Within r2SCAN+rVV10, the Mössbauer hyperfine parameters of 99Ru in tetragonal Rb₅RuO₄ (No. 129) is found to have a quadrupole coupling (Ru) of 0.36 mm/s, a field gradient Vzz (Ru) of 4.64 ×10²¹ V/m² and a field gradient's asymmetry (Ru) of 0.00.